H₅As₂PO₁₀ in P1̄ was studied in r2SCAN meta-GGA (remark: doubtful), where its directionally averaged hole effective mass (harmonic mean) equals 6.596 m_0.